Simulation summary

* rhodium germanide (Rh2Ge) (No. 225), (3 3 1) slab: r2SCAN surface energy per unit area 1.78 J m-2
* copper zinc tin oxide (Cu2ZnSnO4) (No. 12), (1 0 -1) slab: r2SCAN surface energy per unit area 1.04 J m-2